DFT results

- HgScAlSe2Te2 (C2): evGW0@r²SCAN theoretical minimum direct band gap 2.360 eV
- Sn3Si3N8 (C2), [001] axis strained uniaxially by +1.5%: PBEsol orientationally averaged effective hole mass (harmonic average) 1.447 m0, strain energy 1.130 meV atom⁻¹, σ (uniaxial, tension positive) 2.081 GPa
- La2PAs (P4/mmm): PET-OMat-S (machine-learned potential) cell volume per atom 29 Å³/atom
- ruthenium tungsten germanide Ru3WGe4 (R3): PBEsol D(E) averaged from about 0.2 eV below to about 0.2 eV above E_F 0.697 states/eV per atom